DFT results

gaseous LaCl3(NMe3), name: trichloro(trimethylamine)lanthanum by ωB97M-V//ωB97X-D3(BJ) → change in the cation's energy on relaxing from the neutral's geometry (the cation is in loosely held pieces) -1.98 eV
gaseous GaH2(hmds), name: (bis(trimethylsilyl)amido)dihydridogallium by ωB97M-V//ωB97X-D3(BJ) → change in the cation's energy on relaxing from the neutral's geometry -0.79 eV